Formula; Functional; Remark; Migration barrier of the pair of substitutional Sn and a vacancy on Rh sites (along [1-10]) [eV]; Migration barrier of the pair of substitutional Sn and a vacancy on Rh sites (along [33-2]) [eV]
Sn diffusion along the Σ11 (113)[1-10] symmetric tilt grain boundary in fcc Rh; RPBE; the same calculation in r2SCAN missed its lab check; 1.22; 1.93